Task: estimate the GGA-PBEsol result for a neutral Se vacancy (site 3 of 3) in La4CSe3 [P2/c] (32-atom cell).
Answer: DOS near E_F (about ±0.4 eV) 0.486 states/eV per atom

Q: What does r²SCAN+SOC give for a neutral Zn vacancy defect (8-fold site) in Ca-Ag-Zn compound Ca₂AgZn₅ [P2₁/m] (32-atom supercell)?
A: The DOS near E_F (about ±0.4 eV) is 0.455 states/eV per atom.

Task: estimate the r²SCAN result for the Ti-Zn compound Ti₄Zn [I4/mmm].
Answer: DOS near E_F (about ±0.4 eV) 1.146 states/eV per atom

Q: What does OFR2 give for B incorporated on the Al sublattice in NiAs-type AlP (substituted fraction x = 1/18)?
A: The DOS near E_F (about ±0.4 eV) is 0.188 states/eV per atom.

Task: estimate the HSE03 result for hafnium scandium niobium carbide (Hf₂ScNb₅C₈) [P1] (close dopant pair).
Answer: DOS near E_F (about ±0.4 eV) 0.250 states/eV per atom

Task: estimate the TPSS result for Co incorporated on the Cr sublattice in molybdenum chromium carbide (MoCrC₂) [P6₃/mmc] (with 25% cobalt).
Answer: DOS near E_F (about ±0.4 eV) 0.573 states/eV per atom

Q: What does r²SCAN give for Ta incorporated on the Zr sublattice (site 2 of 3) in zirconium titanium nitride (Zr₅Ti₂N₇) [I4/mmm] (with 4% tantalum)?
A: The DOS near E_F (about ±0.4 eV) is 0.390 states/eV per atom.

Task: estimate the GGA-PBEsol result for the Ag-Cu-In compound Ag₄CuIn [Cm].
Answer: DOS near E_F (about ±0.4 eV) 0.280 states/eV per atom